Calculated properties

transition-state theory on rev-vdW-DF2//r2SCAN+rVV10 gives the reaction N-H* + IiPr → N* and (IiPr·H)* (IiPr = 1,3-diisopropylimidazol-2-ylidene) on a-Si₃N₄ with an areal density of 4.3 per nm² for NH₂ and 4.3 per nm² for NH (2.33 nm² surface unit cell, gas-phase pressure of 10 Pa) (remark: this method missed its lab check on sticking probabilities; its edge-sharing tetrahedra may be unusually reactive; one patch of a glass that a learned potential made; the slab has a lower form) an Arrhenius parameter Ea for the rate constant from the adsorbed state at 250 °C of 0.40 eV, a log10(k/s⁻¹) from the adsorbed state at 250 °C of 8.5, a log10(k_−1/s⁻¹) for the reverse step at 250 °C of 12.0 and a log10 of the forward rate per site in s⁻¹ at 250 °C, ignoring the reverse reaction of 3.8.

transition-state theory on HSE06-D3(BJ)//r2SCAN+rVV10 predicts that the reaction O-H* + Mo(NtBu)2(NMe2)2 → O-Mo(NtBu)2(NMe2)* + HNMe2 (Mo(NtBu)2(NMe2)2 = bis(tert-butylimido)bis(dimethylamido)molybdenum) at a full inhibitor layer of (dimethylamino)trimethylsilane (bound by SiMe3(NMe2) + H* → SiC3H9* + C2H7N; 2.8 per nm²), less one molecule per cell, on a-SiO₂ slab with 4.1 surface OH per nm² (1.45 nm² surface unit cell, gas-phase pressure of 10 Pa) (remark: not checked against measurements; one patch of a glass that a learned potential made; the slab has a lower form; with estimated vibrations) has an Arrhenius parameter Ea for the rate constant from the adsorbed state at 250 °C of 0.24 eV, a log10(k/s⁻¹) from the adsorbed state at 250 °C of 9.0, a log10(k_−1/s⁻¹) for the reverse step at 250 °C of 9.0 and a log10 of the reactive sticking probability at 250 °C of -3.8.